Computed values

ordered Ba0.5Sr0.5HfO3 (No. 123), ordered P4/mmm structure with 33% unlike-atom pairs by HSE06@PBE => calculated band gap 5.45 eV
aluminum gallium tungsten oxide Al5GaWO12 (P1), in the Al5InWO12 lattice by DFT-PBE => calculated band gap 2.92 eV